Formula & Symmetry & System & Functional & Remark & Result \\
\hline
monoclinic Hf$_{2}$N$_{2}$Se & No. 12 & - & optB88-vdW & - & calculated E$_{g}$ 0.68 eV \\
triclinic AlSeCl & No. 2 & - & HSE06+D3 & - & volume per atom 27.6 A^3/atom \\
K2AuH5 & I4mm & - & HSE06 & - & volume per atom 17.6 A^3/atom \\
rhombohedral SrVF$_{6}$ & No. 166 & ε$_{biax}$ = +2% in the (11$\bar{2}$0) plane, all other strains zero & revTPSS & - & net magnetic moment μ 0.12 μB per atom \\
triclinic Cs$_{2}$PuBr$_{3}$Cl$_{3}$ & No. 1 & - & r2SCAN & doubtful: it includes the strain energy of another functional's geometry & ΔE$_{f}$ -2.15 eV/atom \\
tetragonal CuInSiS$_{4}$ & No. 82 & -1% (001) biaxial strain & r2SCAN & without LO-TO splitting & highest optical phonon frequency at Γ 519 cm^-1 \\
triclinic ordered Hf$_{0.5}$Zr$_{0.5}$S$_{0.5}$SeTe$_{0.5}$ & No. 1 & - & r²SCAN+D3(BJ) & - & ΔE$_{f}$ -1.50 eV/atom \\
orthorhombic TiRu$_{2}$IrAl$_{2}$ & No. 65 & - & HSE06 & - & ΔE$_{f}$ -1.09 eV/atom \\
tetragonal Rb$_{2}$SnCl$_{4}$Br$_{2}$ & No. 139 & - & PET-MAD-S 1.6+D3(BJ) (machine-learned potential) & without LO-TO splitting & highest optical phonon frequency at Γ 297 cm^-1 \\
orthorhombic Zr$_{3}$Mo & No. 71 & - & HSE03 & - & density of states N(E) averaged over approximately E$_{F}$ ± 0.2 eV 0.777 states/eV per atom; average Fermi velocity 4.146 10⁵ m/s \\
cubic CrAu$_{3}$ & No. 221 & - & AM05 & - & calculated E$_{g}$ 0.00 eV \\
LiScPtSn & F-43m & +1% biaxial strain in the (001) plane & MACE-MPA-0 (machine-learned potential) & - & strain energy 1.120 meV/atom; average of the two in-plane principal stresses (tension taken as positive) 1.048 GPa \\
orthorhombic LaNdIn$_{2}$O$_{2}$ & No. 74 & - & r2SCAN & - & density of states N(E) averaged over approximately E$_{F}$ ± 0.4 eV 0.662 states/eV per atom; spin polarisation near the Fermi level 41.02 %; largest local spin magnetic moment μ$_{spin}$ 2.971 Bohr magnetons; excess enthalpy over a mechanical mixture of P4/nmm LaInO and P4/nmm NdInO -77.62 meV/atom \\
triclinic AsOF & No. 2 & at 8 GPa & SevenNet-l3i5+D3(BJ) (machine-learned potential) & - & lowest zone-center optical phonon frequency (negative if imaginary) 112.3 cm^-1 \\
tetragonal CaPdCuP$_{2}$ & No. 119 & - & PBEsol & - & ΔE$_{f}$ -0.79 eV/atom \\
hexagonal ZrTaB$_{4}$ & No. 191 & 1:1 superlattice & r2SCAN & - & ρ$_{0}$ × λ (∥ c) 9.877 10⁻¹⁶ Ω m² \\